r²SCAN gives Cd6TeS3Se2 (space group Cm) (-0.5% biaxial strain in the (001) plane) a volume of 28 Å³/atom.

rigid-ion Morse (force field) gives Zn2SnSiO6 (space group R3, #146) an elastic constant C44 of 41.55 GPa and a Poisson's ratio (Hill average) of 0.313.

PBE+D3(BJ) predicts that AlNbSb2Cl2 (space group P2/m, #10) has an energy of formation of -0.4 eV/atom.

PBE gives InAlSb2 (space group R3m, #160) (strained +4.5% in shear between [11-20] and [0001]) a mean distance to the nearest neighbour of 2.733 Å, a shortest distance from Al to its first shell of neighbours of 2.693 Å and a longest distance from Al to its first shell of neighbours of 2.765 Å.

r²SCAN predicts that AuInSi (space group I4mm, #107) has a density of states within about 0.2 eV of the Fermi level of 0.399 states/eV per atom and a mean Fermi velocity of 10.97 10⁵ m/s.

PBE predicts that WSe3 (space group P6/mmm) has a bulk modulus of 57 GPa.

rev-vdW-DF2 predicts that SbBN2 (space group Cmm2, #35) has an energy of formation of 0.2 eV/atom.

HSE06 gives In3AlN4 (space group Pm, #6) a theoretical band gap of 1.4 eV.

PBE gives ZrTi3N4 (space group R-3m, #166) (biaxially strained by -1.5% in the (0001) plane) a lattice constant a of 3.023 Å, a lattice constant c of 30.41 Å, a density of 6.021 g/cm³, a mean distance to the nearest neighbour of 2.138 Å, a shortest distance from Ti to its first shell of neighbours of 2.115 Å and a longest distance from Ti to its first shell of neighbours of 2.133 Å.

r²SCAN predicts that Cd2SeTe (space group R-3m, #166) has a theoretical band gap of 0.0 eV.

PBEsol predicts that Bi2TaNbO8 (space group Pm, #6) (+1.5% uniaxial deformation along [100]) has an energy relative to the unstrained cell of 0.321 meV/atom and a uniaxial stress, positive in tension of 0.842 GPa.

PBE predicts that TaNbSe8 (space group P422) has a lattice constant a of 5.988 Å, a lattice constant c of 6.471 Å, a density of 6.482 g/cm³, a mean distance to the nearest neighbour of 2.598 Å, a shortest distance from Ta to its first shell of neighbours of 2.689 Å and a longest distance from Ta to its first shell of neighbours of 2.689 Å.

GFN1-xTB (tight binding) predicts that In3PAs2 (space group P3m1, #156) (-1% uniaxial deformation along [0001]) has an energy relative to the unstrained cell of 0.544 meV/atom and a uniaxial stress, positive in tension of -0.614 GPa.

When WN (phase not stated) is measured, the Young's modulus is 390 GPa (single crystal). PBEsol predicts that delta-WN has a density of states within about 0.2 eV of the Fermi level of 0.492 states/eV per atom, a mean Fermi velocity of 7.332 10⁵ m/s, a shear modulus (Hill average) of 180.8 GPa, a Young's modulus (Hill average) of 472.5 GPa, an energy relative to the wurtzite structure of -66.98 meV/atom and a Poisson's ratio (Hill average) of 0.306.

LDA gives hcp Sn (at a pressure of 3 GPa) a density of states within about 0.2 eV of the Fermi level of 0.506 states/eV per atom.

PBE predicts that PdNi9Al2 (space group P4/mmm, #123) (biaxially strained by -1% in the (001) plane) (remark: doubtful) has a net moment of 0.2 μB/atom.